Computed values

Q: What does optB88-vdW//r²SCAN+rVV10 give for the reaction O-H* + Ru(dmbd)(CO)3 → O-Ru(CO)3(dmbd·H)* (Ru(dmbd)(CO)3 = tricarbonyl(2,3-dimethylbutadiene)ruthenium) at a full inhibitor layer of butylphosphonic acid (bound by BuPO3H2 + OH* → PC4H10O3* + H2O; 3.4 per nm²), less one molecule per cell, on amorphous SiO₂ with 4.1 OH/nm² (supercell area of 1.45 nm²) (remark: not checked against measurements; an unconfirmed saddle; one patch of a glass that a learned potential made; the slab has a lower form)?
A: The ETS − E(separated reactants) is 0.76 eV and the ETS − EIS, with the adsorbed state as initial state (IS) is 1.92 eV.

Task: estimate the optB88-vdW//r²SCAN+rVV10 result for the reaction [C5H13O2Si]* + Mo(CO)6 → [C5H13O2Si]Mo(CO)5* + CO at a full inhibitor layer of trimethoxy(propyl)silane (bound by Si(nPr)(OMe)3 → SiC5H13O2* + CH2O* + ½ H2; 2.0 per nm²) on bare W(110) (1.48 nm² cell) (remark: not checked against measurements; an unconfirmed saddle).
Answer: ETS − E(separated reactants) 0.87 eV and ETS − EIS, with the adsorbed state as initial state (IS) 1.68 eV

Task: estimate the optB88-vdW//r²SCAN+rVV10 result for the reaction [C5H7O2]* + Ru(EtCp)(dmpd) → dmpd* + [C5H7O2]Ru(EtCp) (Ru(EtCp)(dmpd) = (2,4-dimethylpentadienyl)(ethylcyclopentadienyl)ruthenium) at a full inhibitor layer of acetylacetone (enol) (bound by Hacac + NH2* → C5H7O2* + NH3; 3.4 per nm²), less one molecule per cell, on a-Si₃N₄ with 4.3 NH₂/nm² and 4.3 NH/nm² (supercell area of 1.16 nm²) (remark: not checked against measurements; from a constrained structure, not a true saddle; its edge-sharing tetrahedra may be unusually reactive; one patch of a glass that a learned potential made; the slab has a lower form).
Answer: ETS − E(separated reactants) 5.91 eV

Q: What does ωB97M-V//r²SCAN+rVV10 give for the reaction O-[C4H12NSi]* + AlMe3 → O-AlMe2* + [C4H12NSi]Me (AlMe3 = trimethylaluminium) at a full inhibitor layer of bis(dimethylamino)dimethylsilane (bound by SiMe2(NMe2)2 + H* → SiC4H12N* + C2H7N; 1.8 per nm²), less one molecule per cell, on amorphous Al₂O₃ with 7.2 OH/nm² (supercell area of 1.11 nm²) (remark: not checked against measurements; from a constrained structure, not a true saddle; one patch of a glass that a learned potential made; other bonds change too; the slab has a lower form)?
A: The ETS − E(separated reactants) is -0.41 eV and the ETS − EIS, with the adsorbed state as initial state (IS) is 1.36 eV.